At the HSE06 level, V6WSi (Pm-3) shows a V/N of 13.3 Å3/atom.
According to PBEsol, V4PtZn (P4/mmm) has a V/N of 13.5 Å3/atom.